pristine TiN(100) against an amorphous SiO$_2$ surface carrying 4.1 OH groups per nm², initial uptake of bis(cyclopentadienyl)ruthenium after the inhibitor bis(dimethylamino)dimethylsilane (100 Pa; a full layer wherever it stays), precursor at 10 Pa
functional: transition-state theory on rev-vdW-DF2//r²SCAN+rVV10 (no better than guessing on published processes)
remark: this method missed its lab check on sticking probabilities; first steps on ideal surfaces, not a film's selectivity; one patch of a glass that a learned potential made; the limits are for a further step that takes 1 s or no time; the slab has a lower form; this approach missed its lab check on selectivity; uptake on SiO2 may be too high; uptake on TiN(100) is rough
lower-bound log₁₀ uptake-rate ratio, TiN(100)/SiO$_2$, at 150 °C: 13.9
lower-bound log₁₀ uptake-rate ratio, TiN(100)/SiO$_2$, at 250 °C: 11.1
log10 of the TiN(100)/SiO$_2$ uptake rate ratio, upper limit, at 150 °C: 18.9
log10 of the TiN(100)/SiO$_2$ uptake rate ratio, upper limit, at 250 °C: 15.2